Calculated properties

* Sn2Cr3Se8 (C2/m, #12), neutral missing tin atom, 26-site supercell: MS0 D(E) averaged from about 0.4 eV below to about 0.4 eV above E_F 0.238 states/eV per atom, electron spin polarization in an energy window around E_F 32.41 %, total spin magnetic moment of the cell 15.2 Bohr magnetons, maximum local spin moment 3.043 Bohr magnetons